Calculated properties

[r2SCAN+rVV10] hydrogenated amorphous silicon carbon nitride (SiCN:H) with 39 at.% H (model composition Si36N22C28H54), reaction Si-N + CH3OH → Si-OCH3 + H-N of one molecule with one Si-N bond, at one 1.77 Å bond picked for a low transition state, with the attacked Si bonded to 2 N and 2 C, and the leaving N to 1 H and 2 Si at angles of 116° and 118° to the bond, in the product (remark: the glass is a bond-switching model; the attacked bond doesn't fully break): Si(attacked)–N(leaving) distance = 2.18 Å, separation between the Si under attack and the incoming molecule's O = 1.70 Å, d(O_molecule–H_transferred) = 2.57 Å, distance between the leaving-group nitrogen and the transferring hydrogen = 1.02 Å
[r2SCAN+rVV10] amorphous Si52N56H16 (a model of Si-rich SiN:H at 13 at.% H concentration), reaction Si-N + H2 → Si-H + H-N of one molecule with one Si-N bond, in the reaction product formed at one typical 1.75 Å bond, where the attacked Si had 4 N ligands and the departing N bound 3 Si at 125° and 127° to that bond (remark: the glass is a bond-switching model): Si(attacked)–N(leaving) distance = 2.93 Å, distance between the attacked Si and the attacking H of the molecule = 1.47 Å, distance between the attacking H of the molecule and the transferred H = 3.17 Å, distance between the leaving-group nitrogen and the transferring hydrogen = 1.02 Å